DFT results

Task: estimate the DFT-PBEsol result for TiCoCuAl (No. 99).
Answer: cell length a 2.806 Å, length of lattice vector c 6.431 Å, ρ 6.471 g/cm3 and mean nearest-neighbour (NN) spacing 2.495 Å

Q: What does PBE+U give for Sr₃Os₂MnO₉ (No. 63)?
A: The cell length a is 5.756 Å, the b-axis length is 9.951 Å and the length of lattice vector c is 14.07 Å.